Simulation summary

* K4OI2 (I4/mmm), (100) surface, 8.0 Å film: MACE-MPA-0 (machine-learned potential) surface energy 0.20 J/m^2
* K2NiF4-type Sr₂CrO₄, (001) slab, film thickness 19.1 Å: DFT-PBEsol (remark: doubtful: it includes the strain energy of another functional's geometry) surface energy 0.66 J/m^2
* trigonal CoNi₂Si₆ (cobalt nickel silicide) (P3̄m1), (101̄0) slab, film thickness 9.8 Å: DFT-PBEsol surface energy 1.82 J/m^2
* orthorhombic W₂MoSi₆ (tungsten molybdenum silicide) (C222), (001) slab, film thickness 13.3 Å: DFT-PBE surface energy 1.98 J/m^2